Q: What does DFT (PBEsol) give for the (11-20) surface of HfZr2NbN4 (R3m) (7.9 Å film)?
A: The surface energy is 2.84 J/m2.

Q: What does r2SCAN+SOC give for a rhombohedral Mg4PtSi2(11-20) slab (R-3m) (slab thickness = 11.0 Å) (remark: doubtful: it includes the strain energy of another functional's geometry)?
A: The surface energy is 0.98 J/m2.

Task: estimate the hybrid DFT (HSE06) result for the (100) surface of GdNiO3 (Pnma) (10.9 Å film) (remark: doubtful: it includes the strain energy of another functional's geometry).
Answer: surface energy 1.23 J/m2

Task: estimate the DFT-LDA result for the (11-20) surface of Zr3MoAl2N2 (P3m1) (6.4 Å film) (remark: doubtful: it includes the strain energy of another functional's geometry).
Answer: surface energy 2.08 J/m2

Task: estimate the hybrid DFT (HSE06) result for a trigonal Cs2Y2S3Te(11-20) slab (P3m1) (slab thickness = 10.3 Å).
Answer: surface energy 0.43 J/m2

Task: estimate the PET-OMat-S (machine-learned potential) result for the (100) surface of V3W2Mo3 (Immm) (7.7 Å film).
Answer: surface energy 3.27 J/m2

Q: What does PET-OMAD-S (machine-learned potential) give for a rhombohedral VW8Mo4(10-11) slab (R-3m) (slab thickness = 3.8 Å)?
A: The surface energy is 3.56 J/m2.

Q: What does DFT (r2SCAN) give for a hexagonal Y2Ni2Te(11-20) slab (P-6m2) (slab thickness = 6.0 Å)?
A: The surface energy is 1.19 J/m2.

Task: estimate the r2SCAN+D3(BJ)-ATM result for the (001) surface of MgZnS2 (Pnma) (13.7 Å film).
Answer: surface energy 0.70 J/m2

Task: estimate the MACE-MPA-0 (machine-learned potential) result for a cubic MnRhNiGa(110) slab (F-43m) (slab thickness = 6.2 Å).
Answer: surface energy 1.52 J/m2

Q: What does MACE-MPA-0 (machine-learned potential) give for the (100) surface of VCr8 (I4/mmm) (12.7 Å film)?
A: The surface energy is 3.63 J/m2.

Task: estimate the hybrid DFT (HSE06) result for the (110) surface of Sc4CoSb (C2/c) (12.8 Å film) (remark: doubtful: it includes the strain energy of another functional's geometry).
Answer: surface energy 0.90 J/m2

Task: estimate the hybrid DFT (HSE06) result for the (11-20) surface of Ti4SnBiN2 (P-6m2) (6.4 Å film) (remark: doubtful: it includes the strain energy of another functional's geometry).
Answer: surface energy 1.35 J/m2

Task: estimate the SevenNet-0 (machine-learned potential) result for a monoclinic Ca2Ti2SnO8(110) slab (C2/m) (slab thickness = 5.3 Å).
Answer: surface energy 0.70 J/m2

Q: What does DFT-LDA give for an orthorhombic Ba2PdO3(001) slab (Immm) (slab thickness = 19.8 Å) (remark: doubtful: it includes the strain energy of another functional's geometry)?
A: The surface energy is 0.63 J/m2.

Q: What does DFT (PBEsol) give for the (11-20) surface of trigonal BaSi2 (P-3m1) (10.1 Å film)?
A: The surface energy is 0.57 J/m2.